Simulation summary

| Compound | Symmetry | Case | Theory | Remark | Result |
|---|---|---|---|---|---|
| orthorhombic ordered W0.5Mo0.5N | #26 | - | r2SCAN+SOC | - | near-Fermi-level density of states (DOS, window half-width ≈ 0.4 eV) 0.368 states/eV per atom |
| diamond-cubic Ge | Fd-3m | neutral Ge vacancy, 54-atom cell | GFN1-xTB (tight binding) | - | near-Fermi-level density of states (DOS, window half-width ≈ 0.4 eV) 0.190 states/eV per atom |
| orthorhombic AlY2Si2 | #71 | gallium-for-silicon substitution (GaSi), 16.7% Ga-doped | PW91 | - | near-Fermi-level density of states (DOS, window half-width ≈ 0.4 eV) 0.513 states/eV per atom |
| FeB-type TiB | - | hafnium-for-titanium substitution (HfTi), 25% Hf-doped | optB88-vdW | - | near-Fermi-level density of states (DOS, window half-width ≈ 0.4 eV) 0.542 states/eV per atom |
| tetragonal Pb3Si2C | #119 | neutral silicon vacancy (VSi), supercell of 30 atoms | DFT-LDA | - | near-Fermi-level density of states (DOS, window half-width ≈ 0.4 eV) 0.274 states/eV per atom |
| trigonal Na2H | #164 | neutral sodium vacancy (VNa), supercell of 27 atoms | PBEsol+D3(BJ) | - | near-Fermi-level density of states (DOS, window half-width ≈ 0.4 eV) 0.183 states/eV per atom |
| monoclinic GeSiC | #12 | gallium-for-silicon substitution (GaSi), 25% Ga-doped | DFT (PBEsol) | - | near-Fermi-level density of states (DOS, window half-width ≈ 0.4 eV) 0.088 states/eV per atom |
| hexagonal VWS4 | #187 | phosphorus-for-sulfur substitution (P_S) (next to 3 V), 25% P-doped | DFT (PBE) | - | near-Fermi-level density of states (DOS, window half-width ≈ 0.4 eV) 0.560 states/eV per atom; net spin magnetization integrated over the cell 0.000 μB; maximum local spin moment 0.000 μB |
| hexagonal BiIn | #194 | (11-20) face, 4.3 Å thick film | DFT-LDA | doubtful | near-Fermi-level density of states (DOS, window half-width ≈ 0.4 eV) 0.741 states/eV per atom |
| tetragonal MoCSi | #107 | gallium-for-carbon substitution (GaC), 1 out of 9 | DFT (PBEsol) | - | near-Fermi-level density of states (DOS, window half-width ≈ 0.4 eV) 0.508 states/eV per atom |
| trigonal Hf2SSe2Te | #156 | antimony-for-tellurium substitution (SbTe), 1 out of 4 | PBE+D3(BJ) | - | near-Fermi-level density of states (DOS, window half-width ≈ 0.4 eV) 0.245 states/eV per atom |
| rock-salt HfN | Fm-3m | neutral Hf vacancy, 54-atom cell | r2SCAN+rVV10 | doubtful | near-Fermi-level density of states (DOS, window half-width ≈ 0.4 eV) 0.236 states/eV per atom |
| Si2CGe | P3m1 | - | DFT (PBE) | - | near-Fermi-level density of states (DOS, window half-width ≈ 0.4 eV) 0.169 states/eV per atom |
| cubic Li3Sr | #225 | - | LDA (VWN) | - | near-Fermi-level density of states (DOS, window half-width ≈ 0.4 eV) 0.806 states/eV per atom |
| TiTaNbAl9 | Fmm2 | Cd substituting for Al (next to 8 Al, 1 Nb, 1 Ta and 2 Ti), 1 in 27 | DFT (PBE) | - | near-Fermi-level density of states (DOS, window half-width ≈ 0.4 eV) 0.307 states/eV per atom |
| trigonal V2S2SeTe | #156 | - | PBE+D3(BJ) | - | near-Fermi-level density of states (DOS, window half-width ≈ 0.4 eV) 0.625 states/eV per atom; spin polarization near the Fermi level -24.90 %; maximum local spin moment 0.880 μB |
| rhombohedral Ni2IrCoSi8 | #166 | - | r2SCAN meta-GGA | - | near-Fermi-level density of states (DOS, window half-width ≈ 0.4 eV) 0.181 states/eV per atom; Hill shear modulus 72.30 GPa; E_Hill 191.0 GPa; elastic constant C11 284.2 GPa; elastic constant C12 127.1 GPa; elastic constant C13 112.8 GPa |
| NaTl | Fd-3m | In substituting for Tl, 6.25% In | PBE+D3(BJ) | doubtful: the k-mesh, or the interpolation on it, may be too coarse | near-Fermi-level density of states (DOS, window half-width ≈ 0.4 eV) 0.319 states/eV per atom |
| tetragonal ordered Ta2.5Nb0.5Sb | #115 | - | LAK | - | near-Fermi-level density of states (DOS, window half-width ≈ 0.4 eV) 0.419 states/eV per atom; mixing energy relative to Nb3Sb and Ta3Sb in the Pm-3n structure 1.519 meV per atom |
| vacancy-ordered double perovskite Rb2WCl6 | Fm-3m | neutral Rb interstitial, 36-atom cell | DFT (PBEsol) | doubtful: the average over energy may be far from the value at the Fermi level itself, and can even change the other way | near-Fermi-level density of states (DOS, window half-width ≈ 0.4 eV) 0.777 states/eV per atom |
| CoAgAs4 | R-3m | - | DFT (PBEsol) | - | near-Fermi-level density of states (DOS, window half-width ≈ 0.4 eV) 0.449 states/eV per atom |
| tetragonal Al3Cu2Co | #123 | - | DFT (PBE) | - | near-Fermi-level density of states (DOS, window half-width ≈ 0.4 eV) 0.317 states/eV per atom; spin polarization near the Fermi level -6.06 %; maximum local spin moment 0.568 μB |
| anti-CdI2-type Ti2O | - | vanadium-for-titanium substitution, 12.5% V-doped | WC | - | near-Fermi-level density of states (DOS, window half-width ≈ 0.4 eV) 0.495 states/eV per atom |
| trigonal In3Pd2 | #164 | zinc-for-indium substitution (ZnIn) (11-fold site), 1 out of 18 | DFT (PBEsol) | doubtful | near-Fermi-level density of states (DOS, window half-width ≈ 0.4 eV) 0.342 states/eV per atom |
| Pt3Pd3SiGe2 | P-6 | - | DFT (PBEsol) | - | near-Fermi-level density of states (DOS, window half-width ≈ 0.4 eV) 0.205 states/eV per atom; mixing energy relative to PtPdSi and PtPdGe in the P-62m structure 7.759 meV per atom |
| Ti2Sn3Se10 | C2/m | - | DFT-LDA | - | near-Fermi-level density of states (DOS, window half-width ≈ 0.4 eV) 0.327 states/eV per atom |
| hexagonal HfWSe2Te2 | #187 | antimony-for-tellurium substitution (SbTe), 1 out of 8 | r2SCAN+D3(BJ) | doubtful: the cell's symmetry or starting geometry may have kept it from a lower structure | near-Fermi-level density of states (DOS, window half-width ≈ 0.4 eV) 0.442 states/eV per atom |
| rhombohedral TaHfC2 | #166 | neutral tantalum vacancy (VTa), supercell of 32 atoms | DFT (PBE) | - | near-Fermi-level density of states (DOS, window half-width ≈ 0.4 eV) 0.231 states/eV per atom |
| hexagonal TiWS2Te2 | #187 | - | PBE+D3(BJ) | - | near-Fermi-level density of states (DOS, window half-width ≈ 0.4 eV) 0.518 states/eV per atom; spin polarization near the Fermi level 8.05 %; maximum local spin moment 0.173 μB |
| hexagonal AlNbTiC | #187 | nitrogen-for-carbon substitution (NC), 12.5% N-doped | DFT (PBE) | - | near-Fermi-level density of states (DOS, window half-width ≈ 0.4 eV) 0.374 states/eV per atom |
| tetragonal Ag3Co3Sb2 | #99 | tin-for-antimony substitution (SnSb) (13-fold site), 12.5% Sn-doped | r2SCAN meta-GGA | - | near-Fermi-level density of states (DOS, window half-width ≈ 0.4 eV) 0.535 states/eV per atom; spin polarization near the Fermi level -48.51 %; net spin magnetization integrated over the cell 19.36 μB; maximum local spin moment 2.049 μB |
| Hf2TiCN2 | Imm2 | - | DFT (PBEsol) | - | near-Fermi-level density of states (DOS, window half-width ≈ 0.4 eV) 0.302 states/eV per atom |